Simulation summary

compound  symmetry  case  theory  longest Se–neighbour distance in the first coordination sphere [Å]  strain along the (100) plane normal [%]
monoclinic Bi1 Sc3 Se1 Te5  Cm  -1% biaxial strain in the (100) plane  r2SCAN+rVV10  3.322  0.716